Simulation summary

Cd6S5Se in R3; DFT-HSE06; a-axis lattice constant 7.273 angstrom; length of lattice vector c 20.48 angstrom
TaCrC2 in R-3m, Mn(Cr), 14.3% Mn-doped; DFT-PBEsol; a-axis lattice constant 3.071 angstrom; length of lattice vector c 14.28 angstrom; doped-site bond distance d_avg, averaged over the 6 nearest neighbours 2.083 angstrom; relative change in volume per atom -0.350 %
Ag4CoSc5 in P4/mmm; DFT-r2SCAN; a-axis lattice constant 3.308 angstrom; length of lattice vector c 17.41 angstrom; density ρ 6.233 g/cm³; average nearest-neighbor distance 2.896 angstrom; minimum atomic pair distance r_min 2.780 angstrom
Cu4Ti3 in I4/mmm, W(Ti) (10-fold site), on 1 of 15 sublattice sites; DFT-r2SCAN; a-axis lattice constant 3.105 angstrom; length of lattice vector c 19.83 angstrom; doped-site bond distance d_avg, averaged over the 10 nearest neighbours 2.635 angstrom; relative change in volume per atom -0.345 %